HfMoO4 in C2/m, temperature: 600 by Boltzmann equation in r²SCAN -> mean relative phonon linewidth at 600 K (BTE, r2SCAN) 4.40 %, wave-like tunneling fraction of the lattice thermal conductivity at 600 K from the Boltzmann transport equation with r2SCAN 17.00 %